Calculated properties

DFT-r2SCAN gives the (10-10) face of Ag4Li2MgZn [R-3m] (6.6 Å film) (remark: doubtful: it includes the strain energy of another functional's geometry) a surface energy γ of 0.93 J m-2.
DFT-PBEsol predicts that the (1 0 0) face of α-PbO2-type GeO2 (6.5 Å film) has a surface energy γ of 1.63 J m-2.
DFT-PBEsol predicts that the (11-20) surface of Zn5SeTe4 [R3m] (4.2 Å film) has a surface energy γ of 0.27 J m-2.
MS2 gives the (1 1 0) face of NbP [I41md] (4.7 Å film) (remark: doubtful: it includes the strain energy of another functional's geometry) a surface energy γ of 2.15 J m-2.
DFT-PBE predicts that the (11-20) face of Br2PRbTi [P-6m2] (6.3 Å film) (remark: doubtful: it includes the strain energy of another functional's geometry) has a surface energy γ of 0.04 J m-2.
SCAN gives the (010) surface of AlGa2B3N6 [Cm] (4.3 Å film) (remark: doubtful: it includes the strain energy of another functional's geometry) a surface energy γ of 1.51 J m-2.
DFT-PBE gives the (1 1 0) face of D03-ordered AlFe3 (8.1 Å film) a surface energy γ of 2.14 J m-2.
RPBE gives the (0 0 1) face of cubic CTa (17.9 Å film) a surface energy γ of 1.36 J m-2. In experiments on CTa (phase not stated), the mean surface energy is 1.29 J/m² (1373 K).
MEAM (force field) gives the (1 1 1) face of Cu3Au-type MnNi3 (4.0 Å film) a surface energy γ of 1.56 J m-2.
DFT-r2SCAN gives the (0 1 0) face of GeNiPtSi [P21/m] (5.3 Å film) (remark: doubtful: the cell's symmetry or starting geometry may have kept it from a lower structure) a surface energy γ of 1.54 J m-2.
PET-OMat-S (machine-learned potential) predicts that the (10-11) face of Mo2N [R-3m] (9.8 Å film) has a surface energy γ of 2.09 J m-2.
DFT (LDA) predicts that the (010) surface of Ge5Si3C2 [Cm] (5.5 Å film) (remark: doubtful: it includes the strain energy of another functional's geometry) has a surface energy γ of 1.09 J m-2.
PET-OMat-S (machine-learned potential) predicts that the (1 0 0) face of BiSbSe3 [Pnma] (11.6 Å film) has a surface energy γ of 0.03 J m-2.
DFT-PBEsol predicts that the (11-20) surface of LuTe [P63/mmc] (10.0 Å film) has a surface energy γ of 0.88 J m-2.
PBE+D3(BJ) predicts that the (0 1 0) face of CuSn4 [Ccce] (6.0 Å film) (remark: doubtful: it includes the strain energy of another functional's geometry) has a surface energy γ of 0.56 J m-2.
DFT (LDA) gives the (001) surface of rock-salt BaO [Fm-3m] (5.5 Å film) (remark: doubtful: it includes the strain energy of another functional's geometry) a surface energy γ of 0.39 J m-2.